Simulation summary

With vdW-DF2, we obtain for a β1-ZnNi(110) slab (9.6 Å thick) a vacuum work function of 4.33 eV.
Experiment gives BP (F-43m) a band gap of 2.1 eV (indirect). Calculations on zinc-blende BP (space group #216) with HSE06 yield a calculated band gap of 1.97 eV.
Calculations on a rock-salt PbSe(110) slab (space group #225) (4.4 Å thick) with PBE yield a ⟨d$_{NN}$⟩ of 2.851 Å, an extent of the slab's atomic coordinates along the surface normal of 1.952 Å and a separation of the closest pair of atoms of 2.851 Å.
Calculations on a neutral vacancy on the Mn sublattice in Fe$_3$Mn (space group #123) (in the manganese-rich limit, using a cell of 32 atoms) with PET-OMat-S (machine-learned potential) yield a formation energy of 1.98 eV.